Calculated properties

| Crystal | Symmetry | Method | Result |
|---|---|---|---|
| NbY6S12 | R-3, no. 148 | HSE06 | volume 23.3 Å³/atom |
| tin carbide (SnC) | P6_3mc, no. 186 | PBEsol on HSE06 bands+SOC | electron mobility at 300 K (mean over directions) 7069 cm²/(V s); electron mobility at 300 K (in the basal plane) 6991 cm²/(V s); electron mobility at 300 K (along c) 7224 cm²/(V s); hole mobility at 300 K (mean over directions) 216.9 cm²/(V s); hole mobility at 300 K (in the basal plane) 228.4 cm²/(V s); hole mobility at 300 K (along c) 193.9 cm²/(V s) |